Formula; Space group; Method; Volume [Å³ per atom]
Ti3S4F; P1; r2SCAN+rVV10; 16.9